1. ZrTi₃Pt₄In₂Sb₂ (#5), fixed ZrTi₃Ni₄In₂Sb₂ cell: r²SCAN0 calculated lowest direct bandgap 2.297 eV
2. La₄VP₂Se (#10): MACE-MPA-0 (machine-learned potential) (remark: not the ground state) modulus of rigidity (Hill average) 31.39 GPa, E_Hill 80.24 GPa, Poisson's ratio from the Hill-averaged bulk and shear moduli 0.278, longitudinal wave velocity of the polycrystalline aggregate 4.338 km s⁻¹, transverse sound velocity vt of the polycrystalline aggregate 2.404 km s⁻¹, Debye temperature derived from elastic moduli 260.8 K
3. In₄AlPSb₄ (#160): HISS (remark: doubtful) calculated lowest direct bandgap 0.272 eV
4. Au₆Cu₂Zn (#69): GGA-PBEsol formation energy -0.09 eV atom⁻¹
5. BaSrH₂Br₄ (#1), ordered P1 structure with 50% unlike-atom pairs: r2SCAN meta-GGA calculated electronic band gap 5.14 eV
6. Co₂CuAl₃ (#123), biaxially strained by +0.75% in the (100) plane: GGA-PBEsol average DOS within approximately ±0.2 eV of the Fermi level 0.414 states/eV per atom, elastic strain energy 1.150 meV atom⁻¹, avg. in-plane stress (+ = tension) 2.012 GPa
7. MnSn₃O₈ (#166), fixed MnPt₃O₈ cell: HSE06 hybrid DFT magnetic moment 0.25 μB/atom
8. KAgZnO₂ (#12): PBEsol+D3 (remark: doubtful: it includes the strain energy of another functional's geometry) formation energy -1.11 eV atom⁻¹